{"formula": "interface between CoPt and HfSiO4", "xc": "r2SCAN with HSE06 band edges", "remark": "a learned potential made the glass; doubtful", "hole barrier [eV]": 3.883}
{"formula": "interface between Mn3Zn and SiO2", "xc": "r2SCAN with HSE06 band edges", "remark": "a learned potential made the glass; doubtful", "hole barrier [eV]": 5.282}
{"formula": "crystalline Zr3HfN4 on amorphous HfO2 with 4.5 O/nm² between them", "xc": "r2SCAN with HSE06 band edges", "remark": "a learned potential made the glass; doubtful", "hole barrier [eV]": 3.865}
{"formula": "crystalline TiWN2 on amorphous HfO2 with 7 O/nm² between them", "xc": "r2SCAN with HSE06 band edges", "remark": "a learned potential made the glass; doubtful", "hole barrier [eV]": 2.898}